First-principles data

Crystal, System, Theory, Remark, Si IAO charge (ground state) [e]
SiO2 on the polar planes of SiC (4H polytype), added Si atom (bonded to 4 Si at 2.18 to 2.21 Å; 0.4 Å into the 4H-SiC from the interface at the C face (000-1) of 4H-SiC) at Si on C's site (charge 0; 0.4 Å into the 4H-SiC from the interface at the C face (000-1) of 4H-SiC) in a stack, hybrid DFT (HSE06), one small model of the interface, -0.34
SiO2 on Si(001) under 1.5% biaxial tension, Si atom (bonded to 3 Si at 2.36 to 2.40 Å; 2.1 Å from the defect's centre; 3.4 Å into the Si from the interface) at a Si vacancy (charge 0; 2.1 Å into the Si from the interface) in a stack, hybrid DFT (HSE06), one small model of the interface; atoms move off their sites, -0.11